Computed values

Co3Pt2Ni3 (#47)
functional: PBE
N(E) within ~0.4 eV of E_F: 1.233 states/eV per atom
electron spin polarization in an energy window around E_F: -60.00 %
maximum local spin moment: 1.808 μB

Mo6SbS8 (#148), neutral sulfur vacancy defect (next to 4 Mo), 30-atom cell
functional: GFN1-xTB (tight binding)
N(E) within ~0.4 eV of E_F: 0.665 states/eV per atom

TaNb2N3 (P-6m2), neutral N interstitial, 24-atom cell
functional: PBEsol
remark: doubtful
N(E) within ~0.4 eV of E_F: 0.207 states/eV per atom

SrCaAl4Si4 (P2/m), In substituting for Al (site 2 of 2), 12.5% In
functional: PBE
N(E) within ~0.4 eV of E_F: 0.137 states/eV per atom

Pt5Ni3Ge2Si6 (#6)
functional: PBE
N(E) within ~0.4 eV of E_F: 0.301 states/eV per atom

Ga3NAs2 (P3m1), Se substituting for As (site 1 of 2), 1 in 8
functional: LDA
N(E) within ~0.4 eV of E_F: 0.101 states/eV per atom

columbium carbide (#139), nitrogen at the carbon position, under +1.6% of biaxial strain in the (001) plane, 1 in 16
functional: PBE
N(E) within ~0.4 eV of E_F: 0.376 states/eV per atom

hcp gold
functional: PBE
remark: doubtful
N(E) within ~0.4 eV of E_F: 0.280 states/eV per atom

ZrPtSe3Te (P3m1), neutral Zr interstitial, 24-atom cell
functional: r2SCAN+D3(BJ)
N(E) within ~0.4 eV of E_F: 0.455 states/eV per atom

LaNi2SnSi (#107)
functional: PBE
N(E) within ~0.4 eV of E_F: 0.755 states/eV per atom

ZrMoS4 (#160)
functional: GFN1-xTB (tight binding)
N(E) within ~0.4 eV of E_F: 0.210 states/eV per atom

Pt3NiGe2Si2 (#6)
functional: PBEsol
N(E) within ~0.4 eV of E_F: 0.292 states/eV per atom

HfZrS3Te (#156), arsenic at the sulfur position (site 3 of 3), 3.7% As
functional: PBE+D3(BJ)
N(E) within ~0.4 eV of E_F: 0.171 states/eV per atom

Ge7Si (#146), neutral silicon vacancy defect, 32-atom cell
functional: PBEsol
N(E) within ~0.4 eV of E_F: 0.230 states/eV per atom

Sc2Ta2GaAs (#22), neutral antisite gallium on the arsenic sublattice, 36-atom cell
functional: PBE
N(E) within ~0.4 eV of E_F: 0.561 states/eV per atom

HfTiSe4 (#164), neutral hafnium vacancy defect, 24-atom cell
functional: rev-vdW-DF2
N(E) within ~0.4 eV of E_F: 0.516 states/eV per atom

layered LiTiO2 (#166), bismuth at the titanium position, 14.3% Bi
functional: PBE
remark: doubtful
N(E) within ~0.4 eV of E_F: 0.422 states/eV per atom

Mg3Al4 (#12)
functional: PBEsol
N(E) within ~0.4 eV of E_F: 0.392 states/eV per atom

Ti2Al5 (#166)
functional: PW91
N(E) within ~0.4 eV of E_F: 0.652 states/eV per atom

PdPtSn8 (C222)
functional: PBE
remark: doubtful
N(E) within ~0.4 eV of E_F: 0.432 states/eV per atom

TiNi2In (#225), hafnium at the titanium position, 25% Hf
functional: TPSS
N(E) within ~0.4 eV of E_F: 0.753 states/eV per atom

indium metal (#225)
functional: PBE
N(E) within ~0.4 eV of E_F: 0.511 states/eV per atom
Voigt–Reuss–Hill shear modulus: 5.55 GPa
aggregate Young's modulus Y (VRH): 15.79 GPa
C11: 38.44 GPa
C12: 31.88 GPa
C44: 7.89 GPa
measured: In (A6 (tetragonal), I4/mmm): shear modulus = 3.63 GPa; In (I4/mmm): Young's modulus = 10.5 GPa (298 K)

theta-CuGa2 (#123), under -0.75% of biaxial strain in the (001) plane
functional: PBEsol
N(E) within ~0.4 eV of E_F: 0.263 states/eV per atom

Y3Pd4 (#148)
functional: PBEsol
N(E) within ~0.4 eV of E_F: 0.518 states/eV per atom

TiPt3SSe7 (#6), tellurium at the selenium position (site 2 of 7), 1 in 14
functional: PBE
N(E) within ~0.4 eV of E_F: 0.197 states/eV per atom

pentavanadium trisilicide (#193)
functional: r2SCAN
N(E) within ~0.4 eV of E_F: 0.705 states/eV per atom
electron spin polarization in an energy window around E_F: 8.87 %
maximum local spin moment: 0.728 μB

Hf2CS (R-3m)
functional: PBE
remark: doubtful
N(E) within ~0.4 eV of E_F: 0.285 states/eV per atom

cubic BaMoO3, neutral barium vacancy defect, 40-atom cell
functional: r2SCAN
N(E) within ~0.4 eV of E_F: 0.369 states/eV per atom

rock-salt titanium(III) nitride, zirconium at the titanium position, 25% Zr
functional: PBEsol
N(E) within ~0.4 eV of E_F: 0.416 states/eV per atom

MoAs2 (C2/m)
functional: PBEsol
N(E) within ~0.4 eV of E_F: 0.386 states/eV per atom

TaTiO4 (#65)
functional: r2SCAN
N(E) within ~0.4 eV of E_F: 0.438 states/eV per atom
electron spin polarization in an energy window around E_F: 68.77 %
maximum local spin moment: 0.574 μB

AgAl3 (C2/m)
functional: PBE
N(E) within ~0.4 eV of E_F: 0.338 states/eV per atom